| Compound | Space group | System | Method | Remark | Result | measured |
|---|---|---|---|---|---|---|
| cyclo[CH₂CH₂CH₂CHCH]* → cyclo[CH₂CH₂CHCHCH]* + H* on Al/Ir-terminated IrAl(110) | - | - | harmonic transition-state theory on optB88-vdW//rev-vdW-DF2 | the same calculation in rev-vdW-DF2 missed its lab check on barriers | log10 of the forward rate constant in s⁻¹ at 200 °C 4.5; log10 of the forward rate constant in s⁻¹ at 300 °C 6.0; log10 of the forward rate constant in s⁻¹ at 400 °C 7.1; log10 of the backward rate constant in site⁻¹ s⁻¹ at 300 °C and unit coverages 4.4; log10 γ at 300 °C, γ = reaction probability per gas-surface collision -0.8 | - |
| TiCl₄ adsorbed on Cl-terminated Ge(100)-(2×1) with one Cl per dimer atom | - | coverage 0.78 × 10¹⁴ cm⁻², molecular state | r2SCAN+rVV10 | - | closest-contact distance between adsorbate Ti and surface Cl atoms not bonded to each other 3.76 angstrom; largest change in Ti-Cl bond length on adsorption 0.005 angstrom | - |
| amorphous oxide of In and Zn in the atomic ratio 1:5 | - | O atom (bonded to 1 In and 2 Zn; 2.85 Å from the defect) at an O vacancy holding two H (charge +2; as one H on metal and a hydroxyl; the missing O was bonded to 3 In; nearest metals In at 2.1 Å, In at 2.2 Å, In at 2.9 Å, Zn at 3.5 Å and In at 3.6 Å) | DFT-r2SCAN | not checked against measurements; a learned potential made the glass; without the cell's charged background, about 0.2 eV higher per unit of positive charge; with the core hole its sign may differ | initial-state ΔBE(O 1s) vs. the O mean in the defect-free film -0.10 eV; change in the atom's initial-state O 1s binding energy on introducing the defect 0.48 eV | - |
| Fe | Im3̄m, no. 229 | cleavage fracture on (110) planes, split where the atomic layer spacing is 1.97 Å | DFT-PBEsol | - | number of broken bonds per unit area 72.8 per nm²; longitudinal modulus along the plane normal 386 GPa | - |
| amorphous phase of In-Ga-Zn-O with 3:1:2 cation stoichiometry | - | In atom (bonded to 5 O at 2.09 to 2.24 Å), undefected host, quenched structure no. 2 | HSE06 on r2SCAN geometries | such values missed their lab check, which had only other elements; a learned potential made the glass | C_Q (e²qQ/h) of ¹¹⁵In 201 MHz | - |
| Ir6 adsorbed on NH₂-terminated α-cristobalite SiO₂(101) with 4.9 groups per nm² | - | most stable isomer not lying flat on the surface | r2SCAN+rVV10 | may include a change of the surface itself; the surface is metastable, as it has a lower form | closest Ir···Ir contact within the cluster 2.34 angstrom; nearest-neighbor distance to a surface N atom 2.16 angstrom; Bader net charge on the supported cluster (positive = electron-deficient) -0.33 e; Hirshfeld-partitioned net spin moment on the supported cluster 5.5 μ_B; metal–support adhesion energy of the whole cluster, with the free cluster held in its adsorbed shape (positive if bound) 3.30 eV | - |
| structurally rearranged fluorine-bearing amorphous HfO₂ that has adsorbed 6.7 HF molecules per square nanometer | - | 1.20 nm² surface cell | HSE06//r2SCAN+rVV10 | a rebuilt layer, which a real surface needn't reach; one patch of a glass that a learned potential made | vacuum-level shift ΔE_vac from the unmodified surface, with the slab-interior potential as reference -0.56 eV | - |
| (100)-oriented Al surface | Fm3̄m, no. 225 | reconstruction not included | r2SCAN+rVV10 on rescaled PBEsol geometries | not checked against measurements | specific surface energy 1.25 J m⁻² | Al (fcc, Fm-3m): mean surface energy 1.14 J/m² |